DFT results

Formula & Space group & Functional & Result \\
\hline
Pd$_{6}$RhTa$_{2}$ & C2/m & r2SCAN & interband ε2 (0.5 eV) 78; interband ε2 (0.75 eV) 47; interband ε2 (1 eV) 39; interband ε2 (1.25 eV) 38; interband ε2 (1.5 eV) 35; interband ε2 (2 eV) 25 \\
Pt$_{4}$Ba$_{3}$Ge$_{4}$ & Immm & r2SCAN & resistivity times mean free path along worst axis 49.6 ×10⁻¹⁶ Ω m² \\